Calculated properties

crystal & space group & system & theory & remark & result \\
\hline
cubic lithium strontium iron oxide LiSr4Fe3O12 & #229 & neutral missing O atom (next to 1 Fe), 40 atoms/cell & HSE12s & - & maximum spin magnetic moment on a single atom 3.439 μ_B \\
monoclinic TlHfS2Cl & #11 & - & HSE06 hybrid DFT & - & cell volume per atom 27.2 Å³/atom \\
trigonal ZrMoSeTe3 & #156 & Te-site P (site 3 of 3), 1/12 substitution & HSE03 & - & density of states N(E) averaged over approximately EF ± 0.4 eV 0.256 states/eV per atom \\
SnPb2P2Se6 & P3 & - & DFT (PBEsol) & doubtful: the gap is so narrow that the bands may be inverted & hole eff. mass (directional harmonic avg.) 0.239 m₀ \\
Ta2Ni3 & P4/nmm & (100) surface, 9.4 Å film & TM & - & workfunction 4.30 eV \\
trigonal scandium hafnium nitride ScHf2N3 & #164 & (11-20) surface, 9.5 Å thin film & DFT (PBEsol) & - & workfunction 3.05 eV \\
Na2PdCl6 & R-3 & - & HSE06+D3 & - & calculated bandgap energy 2.75 eV \\
hexagonal lanthanum yttrium oxide & #191 & (10-11) surface, 12.1 Å thin film & HSE12 & - & calculated minimum vertical band gap 3.958 eV \\
orthorhombic titanium silicide Ti5Si & #65 & (100) surface, 7.8 Å thin film & r2SCAN meta-GGA & - & workfunction 3.87 eV \\
tetragonal Mg-Sn compound MgSn3 & #139 & Sn-site Bi (site 2 of 2), 1/24 substitution & AM05 & doubtful: it includes the strain energy of another functional's geometry & substitution energy 0.16 eV \\
tetragonal magnesium hafnium platinum antimonide MgHfPt2Sb2 & #122 & (110) surface, 6.7 Å thin film & HISS & - & electron affinity χ 4.28 eV \\
monoclinic Cu3PSSe3 & #8 & Se-site Te (site 1 of 2), 1/12 substitution & DFT (PBEsol) & - & substitution energy 0.48 eV \\
YInS2 & R3m & - & HSE06 hybrid DFT & - & calculated bandgap energy 1.31 eV \\
rhombohedral zirconium titanium niobium nitride Zr2Ti4NbN7 & #166 & - & r2SCAN meta-GGA & - & ΔHf -1.79 eV/atom \\
tetragonal Ti-Mo compound TiMo2 & #139 & (110) surface, 6.6 Å thin film & r2SCAN meta-GGA & - & density of states N(E) averaged over approximately EF ± 0.2 eV 1.117 states/eV per atom \\
NaMgIrH6 & F-43m & Sn substituting for Ir, 1 in 4 & SCAN & - & calculated largest spacing between adjacent energy levels near the Fermi level 2.266 eV; calculated energy gap between occupied and unoccupied states 0.000 eV \\